Calculated properties

BST 50/50 (space group R3m), ion: H, by: interstitial, directions: 3 by r²SCAN (on a learned potential's structures, which DFT didn't relax again where its forces were small, with any size correction from that potential's own relaxations) → 3D migration barrier of interstitial H 0.34 eV
In5La9Ru4 (space group I4/mmm) by r²SCAN (on a learned potential's structures, which DFT didn't relax again where its forces were small, with any size correction from that potential's own relaxations) → 3D migration barrier of interstitial H 1.04 eV